Calculated properties

Compound & Case & Method & Remark & Dopant solution energy referenced to NH$_{3}$ (taken up) and H$_{2}$O (released) [eV per N] \\
\hline
slab model of the orthorhombic Pca21 Hf$_{0.5}$Zr$_{0.5}$O$_{2}$ (001) surface (free-standing, 6 cation layers) & polar axis c, Hf and Zr in alternate planes, 1×2 cell, with 2 × (OH⁻ added on the positive face and H⁺ added on the negative face), doped with 2 N for O and 1 O vacancy per 53 Å² cell, dopants in the outermost cation layer at the polarization's positive face & PBEsol on r2SCAN+rVV10 geometries & not checked against measurements; includes a lasting rearrangement of the host & 2.027 \\